Calculations on triclinic Cu2F8SbSr [#2] with r2SCAN yield a ρ of 4.839 g/cc, a mean distance to the closest neighbouring atom of 2.049 Å, an a-axis lattice constant of 4.028 Å, a lattice parameter b of 5.363 Å, a c of 7.906 Å and an average nearest-neighbor distance at the 8-coordinate Sb site of 2.325 Å. With rev-vdW-DF2, we obtain for rhombohedral At3Bi [#148] a ρ of 7.665 g/cc, a mean distance to the closest neighbouring atom of 3.184 Å, an a-axis lattice constant of 7.723 Å, a c of 21.11 Å and an average nearest-neighbor distance at the 6-coordinate Bi site of 3.197 Å. With r2SCAN, we obtain for orthorhombic ordered AlSb0.875As0.125 [#42] a ρ of 4.143 g/cc, a mean distance to the closest neighbouring atom of 2.611 Å, an a-axis lattice constant of 8.656 Å, a lattice parameter b of 17.31 Å, a c of 12.23 Å and an average nearest-neighbor distance at the 4-coordinate Sb site of 2.672 Å. With PBEsol, we obtain for monoclinic Ge2PbS3 [#11] a ρ of 5.781 g/cc, a mean distance to the closest neighbouring atom of 2.587 Å, an a-axis lattice constant of 6.671 Å, a lattice parameter b of 3.860 Å, a c of 10.26 Å and an interaxial angle β in the conventional cell of 102.6 °. With rev-vdW-DF2, we obtain for monoclinic SSeV [#6] (ferromagnetic (010) sheets with alternating magnetization) a ρ of 4.978 g/cc and a mean distance to the closest neighbouring atom of 2.377 Å. With r2SCAN, we obtain for cubic As8C4SiSn [#215] a ρ of 1.220 g/cc, a mean distance to the closest neighbouring atom of 1.877 Å, an a-axis lattice constant of 10.26 Å and a first-shell ⟨d⟩ at the As site of 1.744 Å. With r2SCAN, we obtain for tetragonal Hf2Mg2Sc [#139] a ρ of 6.741 g/cc, a mean distance to the closest neighbouring atom of 3.135 Å, an a-axis lattice constant of 3.156 Å, a c of 22.28 Å and an average nearest-neighbor distance at the 12-coordinate Sc site of 3.173 Å. With PBEsol, we obtain for tetragonal Fe4NiPd2Rh [#123] a ρ of 9.926 g/cc, a mean distance to the closest neighbouring atom of 2.584 Å, an a-axis lattice constant of 5.245 Å, a c of 3.635 Å and an average nearest-neighbor distance at the 12-coordinate Rh site of 2.623 Å. Calculations on tetragonal GaMnNi2 [#123] with PBEsol yield a ρ of 8.566 g/cc, a mean distance to the closest neighbouring atom of 2.517 Å, an a-axis lattice constant of 3.721 Å, a c of 3.390 Å and an average nearest-neighbor distance at the 12-coordinate Mn site of 2.555 Å. When GaMnNi2 (L2_1, Fm-3m) is measured, the density is 8.14 g/cm³ (powder, X-ray density from cell with a = 5.823 A, X-ray diffraction). Calculations on tetragonal Cu2GeO4Sr [#121] with PBEsol yield a ρ of 5.892 g/cc, a mean distance to the closest neighbouring atom of 1.961 Å, an a-axis lattice constant of 5.417 Å, a c of 6.749 Å and an average nearest-neighbor distance at the 3-coordinate O site of 1.976 Å. Calculations on Ba2Pd2Al [Fdd2] with PBEsol yield a ρ of 6.581 g/cc, a mean distance to the closest neighbouring atom of 2.824 Å, an a-axis lattice constant of 10.62 Å, a lattice parameter b of 15.78 Å and an average nearest-neighbor distance at the 15-coordinate Ba site of 3.595 Å. Calculations on In3GaP2As2 [Cmm2] with HSE06 yield a ρ of 5.067 g/cc and a mean distance to the closest neighbouring atom of 2.489 Å. With r2SCAN, we obtain for rhombohedral C2LiNiO6 [#148] a ρ of 3.484 g/cc, a mean distance to the closest neighbouring atom of 1.436 Å, an a-axis lattice constant of 4.547 Å, a c of 14.83 Å and an average nearest-neighbor distance at the 6-coordinate Ni site of 1.983 Å. Calculations on cubic GeO3Sn [#221] with HSE06 yield a ρ of 6.194 g/cc, a mean distance to the closest neighbouring atom of 2.168 Å, an a-axis lattice constant of 4.003 Å and an average nearest-neighbor distance at the 6-coordinate Sn site of 2.002 Å. With PBEsol, we obtain for rhombohedral Al4CuGe2Sc [#166] a ρ of 4.263 g/cc, a mean distance to the closest neighbouring atom of 2.513 Å, an a-axis lattice constant of 4.074 Å, a c of 29.41 Å and an average nearest-neighbor distance at the 6-coordinate Sc site of 2.798 Å. Calculations on orthorhombic Pd2YZn [#51] with r2SCAN yield a ρ of 8.097 g/cc, a mean distance to the closest neighbouring atom of 2.617 Å, an a-axis lattice constant of 5.444 Å, a lattice parameter b of 4.345 Å, a c of 6.366 Å and a first-shell ⟨d⟩ at the Pd site of 2.832 Å. Calculations on ScNaSnS4 [Imma] with HSE06 yield a ρ of 3.195 g/cc, a mean distance to the closest neighbouring atom of 2.576 Å, an a-axis lattice constant of 7.696 Å, a lattice parameter b of 7.741 Å, a c of 10.99 Å and an average nearest-neighbor distance at the 4-coordinate Na site of 2.626 Å. Calculations on tetragonal Ba2C4Sc [#139] with r2SCAN yield a ρ of 4.340 g/cc, a mean distance to the closest neighbouring atom of 2.424 Å, an a-axis lattice constant of 4.351 Å, a c of 14.86 Å and a first-shell ⟨d⟩ at the C site of 2.171 Å. Calculations on orthorhombic CaCu2Ga4Y [#38] with r2SCAN yield a ρ of 6.252 g/cc, a mean distance to the closest neighbouring atom of 2.656 Å, an a-axis lattice constant of 6.582 Å, a lattice parameter b of 4.279 Å, a c of 10.09 Å and an average nearest-neighbor distance at the 9-coordinate Cu site of 2.725 Å. With PBEsol, we obtain for tetragonal LaO6Pb2Ta [#87] a ρ of 9.101 g/cc, a mean distance to the closest neighbouring atom of 2.152 Å, an a-axis lattice constant of 5.917 Å, a c of 8.653 Å and an average nearest-neighbor distance at the 6-coordinate La site of 2.362 Å. With r2SCAN, we obtain for tetragonal AuK5O2Se [#123] a ρ of 3.283 g/cc, a mean distance to the closest neighbouring atom of 2.520 Å, an a-axis lattice constant of 5.282 Å, a c of 9.125 Å and an average nearest-neighbor distance at the 2-coordinate K site of 2.636 Å. Calculations on hexagonal MnCN2 (manganese carbodiimide) [#187] with PBEsol yield a ρ of 3.599 g/cc, a mean distance to the closest neighbouring atom of 1.477 Å, an a-axis lattice constant of 3.261 Å, a c of 9.516 Å and an average nearest-neighbor distance at the 6-coordinate Mn site of 2.201 Å. With r2SCAN, we obtain for HfTiIr4Zn2 [I4mm] a ρ of 15.77 g/cc, a mean distance to the closest neighbouring atom of 2.664 Å, an a-axis lattice constant of 6.216 Å and a c of 12.28 Å. With r2SCAN, we obtain for tetragonal B3N5Sc2 [#119] a ρ of 3.651 g/cc, a mean distance to the closest neighbouring atom of 1.758 Å, an a-axis lattice constant of 2.831 Å, a c of 21.84 Å and an average nearest-neighbor distance at the 4-coordinate Sc site of 2.022 Å. With r2SCAN, we obtain for orthorhombic Hf3Ir2Nb3 [#25] a ρ of 13.81 g/cc, a mean distance to the closest neighbouring atom of 2.677 Å, an a-axis lattice constant of 5.154 Å, a lattice parameter b of 5.345 Å, a c of 5.232 Å and an average nearest-neighbor distance at the 14-coordinate Hf site of 3.046 Å. With r2SCAN, we obtain for trigonal Mg4Se7TeZn4 [#156] a ρ of 4.270 g/cc, a mean distance to the closest neighbouring atom of 2.508 Å, an a-axis lattice constant of 4.135 Å, a c of 27.29 Å and an average nearest-neighbor distance at the 4-coordinate Mg site of 2.592 Å. Calculations on trigonal PtS6Sn2 [#164] with r²SCAN+D3(BJ) yield a ρ of 5.369 g/cc, a mean distance to the closest neighbouring atom of 2.506 Å, an a-axis lattice constant of 3.617 Å and an average nearest-neighbor distance at the 6-coordinate Sn site of 2.558 Å. With PBEsol, we obtain for tetragonal MoNa3O4 [#121] a ρ of 3.167 g/cc, a mean distance to the closest neighbouring atom of 2.015 Å, an a-axis lattice constant of 5.494 Å, a c of 7.952 Å and an average nearest-neighbor distance at the 4-coordinate Mo site of 1.830 Å. With r2SCAN, we obtain for φ-AgIn2 [I4/mcm] a ρ of 8.323 g/cc, a mean distance to the closest neighbouring atom of 2.930 Å and a longest Ag–neighbour distance in the first coordination sphere of 2.961 Å. Calculations on orthorhombic ordered InAs0.5P0.5 [#26] with r2SCAN yield a ρ of 5.145 g/cc and a mean distance to the closest neighbouring atom of 2.579 Å. Calculations on orthorhombic GePt6Si2 [#63] with r2SCAN yield a ρ of 15.12 g/cc, a mean distance to the closest neighbouring atom of 2.475 Å, an a-axis lattice constant of 6.078 Å, a lattice parameter b of 16.79 Å and a c of 5.594 Å. Calculations on rhombohedral N3P5Pb4 [#146] with r2SCAN yield a ρ of 6.535 g/cc, a mean distance to the closest neighbouring atom of 2.009 Å, an a-axis lattice constant of 9.792 Å, a c of 9.415 Å and an average nearest-neighbor distance at the 6-coordinate Pb site of 2.906 Å.